Calculated properties

CsSnAs (Pmn21) by DFT-r2SCAN => enthalpy of formation -0.44 eV/atom
rosiaite-type strontium metaantimonate, temperature: 300, carriers: electrons, doping: 19 by DFT-r2SCAN => electron mobility μe at 300 K along the second-highest-mobility axis (AMSET) 49 cm²/Vs, ratio of POP to total scattering rate for electrons in the pristine crystal at T = 300 K 97 %, electron mobility at n = 10¹⁹ cm⁻³ and 300 K (AMSET) 54 cm²/Vs, electron conductivity σn at 300 K (10¹⁹ electrons/cm³, AMSET) 87 S/cm, peak n-type ZT at 300 K with an assumed lattice thermal conductivity 0.08, electron deformation potential 6.0 eV
KIO₃ (potassium iodate) (Pna2₁) by r2SCAN, for one domain at 0 K => magnitude of d33 along [001] 21.4 pC/N
LiZrNSe (Pmmn) by r2SCAN, of the electrons alone => index of refraction (n) 2.632, double refraction 0.460
CsLaHg₂Cd₂ (P-3m1) by DFT-r2SCAN (remark: the magnetic order is undecided) => total magnetic moment per atom 0.03 Bohr magnetons per atom
ScPd₃H₄ (Pm-3m) by DFT-r2SCAN => crystal density 8.32 g/cm3, energy relative to the most stable decomposition products 133 meV/atom, E_coh 3.53 eV/atom, density of states at the Fermi level 0.25 per eV per atom
BaSrNH (P3m1) by DFT-r2SCAN => high-frequency dielectric constant ε∞ (r2SCAN) 5.97
Sr2Rh5B4 (Fmmm) by r2SCAN with the coupling to phonons => electronic specific heat coefficient γ calculated with r2SCAN 18.65 mJ/(mol K²)
Sc2AlO (P63/mmc) by DFT-r2SCAN => total magnetic moment per atom 0.00 Bohr magnetons per atom
SeO₂ (selenious anhydride) (P2₁2₁2₁) by DFT-r2SCAN => total magnetic moment per atom 0.00 Bohr magnetons per atom
Mg₂PdAg (Fm-3m) by DFT-PBEsol => ρel-ph (T = 300 K, lowest-resistivity direction) 4.18 μΩ·cm, maximum-to-minimum directional resistivity ratio 1.00, ρph(77 K) from Ziman's resistivity formula 0.82 μΩ·cm, phonon-limited TCR at 300 K 0.35 % per K, Drude relaxation time at 300 K 17.6 fs, unscreened plasma energy ħω_p calculated with the PBEsol functional 8.16 eV
RaHgTeS (Cmc2₁), gap: own, wavelength: 589, thickness: 500 by r2SCAN with independent particles and r2SCAN's gap, at long wavelengths => index of refraction n(λ → ∞) at the independent-particle level 2.79, zero-frequency birefringence at the independent-particle level 0.394